First-principles data

r²SCAN run on aluminum nitride, H_i–H_i, charge 0, atom: Al with 1 H at 1.85 Å and 4 N at 1.88 to 1.93 Å, 1.8 Å from the defect finished: Bader charge of Al (ground state) = 2.40 e, change in the Bader charge of Al (from the perfect crystal) = 0.00 e